{"formula": "CuInSiS4", "sg": "I-4", "case": "S vacancy, in the growth that favours it most", "xc": "r²SCAN with HSE06 band edges", "charge-state +2 formation energy (E_F at the VB maximum) [eV]": 0.04, "charge-state +1 formation energy (E_F at the VB maximum) [eV]": 1.45, "charge-state 0 formation energy (E_F at the VB maximum) [eV]": 1.20, "charge-state -1 formation energy (E_F at the VB maximum) [eV]": 3.68, "charge-state -2 formation energy (E_F at the VB maximum) [eV]": 6.46}
{"formula": "ZrSr6O8", "sg": "Fm-3m", "case": "F incorporated on the O sublattice, site multiplicity 24, Wyckoff letter e, coordinates 0.21 0 0", "xc": "r²SCAN with HSE06 band edges", "remark": "further charges may be stable", "luminescence band width at 300 K for capture of a hole by the defect with charge 0 [eV]": 0.63}
{"formula": "MgSrP3O2N5", "sg": "P2_1/c", "case": "H interstitial, at the allowed chemical potentials that minimize its formation energy", "xc": "r²SCAN with HSE06 band edges", "formation energy ΔE_f with the Fermi level at the center of the bandgap [eV]": 2.09}
{"formula": "SrY2Si3O10", "sg": "P-1", "case": "O vacancy, site 2i at 0.03 0.71 0.04", "xc": "r²SCAN with HSE06 band edges", "E_ZPL (electron capture, initial charge +2) [eV]": 3.55, "relaxation energy E_rel (electron capture, initial charge +2) [eV]": 2.85, "average phonon energy for electron capture in charge state +2 [meV]": 19, "lower limit of the Huang-Rhys parameter for electron capture at q = +2": 147.4, "classical NMP barrier (e⁻ capture, initial charge state +2) [eV]": 0.04}
{"formula": "magnesium ferrite (MgFe2O4)", "sg": "Cmcm", "case": "(130) slab, terminated by O over Mg", "xc": "r²SCAN+U", "E_surf [J/m²]": 1.11}
{"formula": "C3H4KN7O", "sg": "P2_1", "case": "(100) slab, terminated by half a layer of N over N, K, half a layer of N and N", "xc": "r²SCAN+rVV10", "E_surf [J/m²]": 0.30}
{"formula": "Zn2CdMgO4", "sg": "I-42m", "case": "(001) slab, terminated by half a layer of Zn over 2 O", "xc": "r²SCAN", "mean in-plane tensile surface stress [N/m]": -1.3}
{"formula": "wurtzite-derived Mg2SbN3", "sg": "Cmc2_1", "case": "Al incorporated on the Mg sublattice, chemical potentials set by the host's decomposition products", "xc": "r²SCAN with HSE06 band edges", "charge-state +1 formation energy (E_F at the VB maximum) [eV]": -1.03, "charge-state 0 formation energy (E_F at the VB maximum) [eV]": 1.64, "charge-state -1 formation energy (E_F at the VB maximum) [eV]": 4.94}